{"compound": "adsorbate-free α-quartz SiO2(0001) slab capped by siloxane linkages", "system": "reaction H2O → OH* + H* (dissociative adsorption), A_cell = 1.44 nm²", "method": "r2SCAN+rVV10", "remark": "one edge is a state of the slab's back", "vacuum-aligned highest occupied eigenvalue of the initial slab [eV]": -8.78, "lowest unoccupied eigenvalue of the slab prior to the step (E_vac = 0) [eV]": -2.26}
{"compound": "bare β-Si3N4(0001)", "system": "etch step SOCl2(g) → Cl (on 1 Si) + SOCl (on 1 N and 1 Si) (SOCl2 breaking its S-Cl bond), 1.50 nm² cell", "method": "r2SCAN+rVV10", "remark": "the surface is metastable, as it has a lower form", "pre-reaction highest occupied energy level of the slab with respect to vacuum [eV]": -6.21, "vacuum-referenced lowest unoccupied eigenvalue of the slab prior to the step [eV]": -3.34, "outward dipole moment of the cell with the products adsorbed, relative to the unreacted surface [e Å]": 0.18}
{"compound": "originally adsorbate-free Ge(100) with buckled dimer rows in p(2×2) order, with 0.8 HCl nm⁻² added by adsorption", "system": "1.28 nm² slab cell", "method": "r2SCAN+rVV10", "remark": "this method missed its lab check on level shifts", "E_VBM − E_vac of the slab [eV]": -5.28, "vacuum-aligned CBM energy of the slab [eV]": -4.78}
{"compound": "fluorinated (001) surface of monoclinic HfO2, with 7.6 bridging F per nm², after adsorbing 1.9 HF per nm²", "system": "1.05 nm² slab cell", "method": "HSE06//r2SCAN+rVV10", "remark": "the starting surface has a lower form", "E_VBM − E_vac of the slab [eV]": -9.06, "vacuum-aligned CBM energy of the slab [eV]": -3.17}
{"compound": "(100) silicon with a 2×1 dimer reconstruction and every dimer atom singly F-terminated", "system": "etch step (*Ge)2(*GeF)SiF + HF(g) → (*Ge)(*GeF)SiF2 + *GeH (HF breaking the Si-Ge back bond; Ge in place of three of the site's Si neighbours), A_cell = 1.18 nm²", "method": "r2SCAN+rVV10", "remark": "its k-points omit Γ, so the gap may be too wide", "pre-reaction highest occupied energy level of the slab with respect to vacuum [eV]": -6.84, "vacuum-referenced lowest unoccupied eigenvalue of the slab prior to the step [eV]": -5.39}
{"compound": "H-terminated Si0.5Ge0.5(100)-(2×1) with one H per dimer atom", "system": "etch step (*GeH)(*Si)2Si(OH) + H2O(g) → (*Si)2Si(OH)2 + *GeH2 (H2O breaking the Si-Ge dimer bond), reacting Si initially bonded to O (1.66 Å), Si (2.35 Å), Si (2.36 Å) and Ge (2.47 Å), breaking the 2.47 Å bond, cell area 1.22 nm²", "method": "r2SCAN+rVV10", "remark": "its k-points omit Γ, so the gap may be too wide; one random arrangement of the alloy", "pre-reaction highest occupied energy level of the slab with respect to vacuum [eV]": -4.98, "vacuum-referenced lowest unoccupied eigenvalue of the slab prior to the step [eV]": -3.36}
{"compound": "a-Al2O3 slab with 7.2 surface OH per nm²", "system": "full inhibitor layer of butylamine (bound by BuNH2 + OH* → C4H10N* + H2O), 1.11 nm² slab cell, inhibitor loading 3.6 molecules/nm²", "method": "r2SCAN+rVV10", "remark": "one patch of a glass that a learned potential made; some protons have moved; the full layer is unfavourable at 200 °C and 100 Pa; the slab has a lower form", "highest occupied state of the slab referenced to the vacuum level [eV]": -5.52, "slab CBM position on the absolute (vacuum) energy scale [eV]": -0.94}
{"compound": "(10-10) face of AlN with no preadsorbed species", "system": "etch step SF4(g) → 2 F (each on 1 Al) + SF2 (on 1 N) (SF4 breaking its S-F bond), A_cell = 0.93 nm²", "method": "r2SCAN+rVV10", "pre-reaction highest occupied energy level of the slab with respect to vacuum [eV]": -5.84, "vacuum-referenced lowest unoccupied eigenvalue of the slab prior to the step [eV]": -2.73, "outward dipole moment of the cell with the products adsorbed, relative to the unreacted surface [e Å]": -0.45}
{"compound": "amorphous Si2N2O with NH2, OH and NH surface densities of 1.7, 3.4 and 3.4 nm⁻², respectively", "system": "etch step (*NH)2(*O)SiF + HF(g) + NH3(g) → (*NH)(*O)SiF2 + *NH2 + NH3(g) (HF breaking the Si-N back bond, with NH3 as the proton's relay), Si center with initial d(Si–F) = 1.59 Å, d(Si–O) = 1.64 Å and d(Si–N) = 1.69, 1.71 Å, breaking the 1.71 Å bond, cell area 1.18 nm²", "method": "r2SCAN+rVV10", "remark": "one patch of a glass that a learned potential made; one site of one small amorphous model; the surface is metastable, as it has a lower form", "pre-reaction highest occupied energy level of the slab with respect to vacuum [eV]": -5.53, "vacuum-referenced lowest unoccupied eigenvalue of the slab prior to the step [eV]": -1.09}